DFT results

tetragonal MoSi2(110)/graphene-bilayer coincidence interface with Al replacing Si, one solute in every 0.71 nm², 4:13 surface cells coincident, 13.9° twist, graphene lattice strained by 2.1% and 1.8% / r²SCAN+rVV10 (remark: not checked against measurements; an idealized interface, with no sites tried inside the graphene) / free-surface segregation energy from a substitutional site in bulk MoSi2 (negative if bound) (solute on the MoSi2 fracture surface): -0.27 eV
substitutional Si on Mo sites at the MoSi2(110)/TaN(0001) interface (tetragonal MoSi2, Ta-terminated WC-type TaN), antisite areal density 1/0.71 nm⁻², 4:9 coincidence-site supercell, twisted by 0.1°, with 2.8% and 2.5% strain on TaN / r2SCAN (remark: not checked against measurements; an idealized interface, with no sites tried inside the TaN; the host has moments that may be an artifact; the conductor would break within itself first) / free-surface segregation energy from a substitutional site in bulk MoSi2 (negative if bound) (antisite atom on the MoSi2 fracture surface): -4.18 eV
Si_Mo at the coincidence interface of tetragonal MoSi2(110) with TiN(001), antisite areal density 1/1.06 nm⁻², 6:12 coincidence-site supercell, twisted by 1.7°, with 2.7% and -3.8% strain on TiN / r2SCAN (remark: not checked against measurements; an idealized interface, with no sites tried inside the TiN) / free-surface segregation energy from a substitutional site in bulk MoSi2 (negative if bound) (antisite atom on the MoSi2 fracture surface): -4.44 eV